Crystal  Space group  Functional  Optical birefringence from the HSE06 hybrid functional  Refractive index n (HSE06)
monoclinic TaBiOF6  P2_1  HSE06, on the structure from r2SCAN, of the electrons alone, at long wavelengths  0.102  1.635
rhombohedral LiTaB2O6  R-3  HSE06, on the structure from r2SCAN, of the electrons alone, at long wavelengths  0.202  1.837
3R beta-CuSCN  R3m  HSE06, on the structure from r2SCAN, of the electrons alone, at long wavelengths  0.463  2.006
NaSbBr2F2  P-1  HSE06, on the structure from r2SCAN, of the electrons alone, at long wavelengths  0.409  1.862